Q: What does r2SCAN on HSE06 geometries give for the vacancy–boron complex (V_Ga–B_Ga) in alpha-gallium nitride (charge -1, spin 1, about C1 symmetry, nucleus: Ga with 4 N at 1.92 to 1.95 Å, 3.98 Å from the atom with the most spin) (remark: the sign means little, as η is near 1)?
A: The ⁶⁹Ga nuclear quadrupole coupling eQV_zz/h is -9.56 MHz.

Task: estimate the ωB97M-V/SMD//B3LYP-D4 result for the oxidation of the Ge-Sn bond in the GeSn cluster model GeH3-SnH3 by aqueous peracetic acid (oxidation by a one-step mechanism, 1 mol dm⁻³ etchant, 3 explicit water molecules added) (remark: this method missed its lab check; probably too high, as this functional overestimates saddles with a long O-O bond).
Answer: Gibbs free energy of the transition state (Ge–O and Sn–O formation, Ge–Sn and O–O cleavage) relative to the separated reactants at 25 °C 139.0 kJ/mol

Q: What does HSE06 on r2SCAN geometries give for an O atom (neighbours Zn at 1.96 Å (which has 4 O), In at 2.04 Å (6 O), In at 2.23 Å (5 O); 2.63 Å from the defect) at interstitial H (charge -1; as H on metal; nearest metals In at 1.8 Å, In at 2.1 Å, Ga at 3.3 Å, Zn at 3.4 Å and In at 3.6 Å) in amorphous In-Ga-Zn-O (In:Ga:Zn = 2:2:1) (remark: such values missed their lab check; a learned potential made the glass; usually not the lowest form at this charge)?
A: The ¹⁷O NMR quadrupolar coupling parameter C_Q is 6.08 MHz and the asymmetry parameter of the nuclear quadrupole interaction is 0.66.

Task: estimate the r2SCAN+rVV10//rev-vdW-DF2 result for the reaction Ni(tmeda)Cl2* → Ni(CH3N(CH2)CH2CH2N(CH3)CH3)Cl2* + H* on Ni/Si-terminated NiSi(111) (tmeda: tetramethylethylenediamine) (remark: the same calculation in rev-vdW-DF2 missed its lab check; may be bound too weakly, as this method favours another spin; it probably has a faster way to split).
Answer: activation energy from the adsorbed reactant 1.73 eV and transition-state energy relative to the gas-phase reactant -0.45 eV

Task: estimate the HSE06 on r2SCAN geometries (VASP) result for Mn on Ga's site at the extrinsic stacking fault on (111) in GaAs (F-43m) (charge -1, relative to its site in the bulk on the polar fault's lower-energy side) (remark: not checked against measurements; uncertain by about 0.005 eV from the potential step across the fault).
Answer: E_site (cubic stacking, 1.2 Å from the fault midplane toward the anion face) -0.004 eV, site energy at 2.0 Å from the fault center toward the cation face (hexagonal stacking) -0.017 eV and site energy E_site in hexagonal (ABA) stacking at a distance of 4.5 Å from the central plane of the fault in the anion-face direction -0.020 eV

Task: estimate the ωB97X-D3(BJ) result for gaseous Zn(NH2) (name: amidozinc).
Answer: internuclear separation R(Zn–N) 1.881 Å

Task: estimate the harmonic transition-state theory on RPBE//rev-vdW-DF2 result for the reaction NH* + O* → OH* + N* on N-terminated ε-TaN(10-11) (remark: a much lower path may exist).
Answer: lg(k_f/s⁻¹) at 200 °C, site-normalised, unit coverages -8.6, lg(k_f/s⁻¹) at 300 °C, site-normalised, unit coverages -4.9, lg(k_f/s⁻¹) at 400 °C, site-normalised, unit coverages -2.2 and log₁₀(k_−1/s⁻¹), reverse step, per site with θ = 1 for each reacting adsorbate, T = 300 °C 4.4

Q: What does scalar-relativistic MP2 give for a pair of neutral H and Y atoms in vacuum (lowest state found, E(AB) − E(A) − E(B)) (remark: not checked against measurements)?
A: The interatomic potential energy U(r) at r = 1.2 Å is 2.450 eV, the interatomic potential energy U(r) at r = 1.3 Å is 0.559 eV, the interatomic potential energy U(r) at r = 1.4 Å is -0.761 eV and the interatomic potential energy U(r) at r = 1.5 Å is -1.663 eV.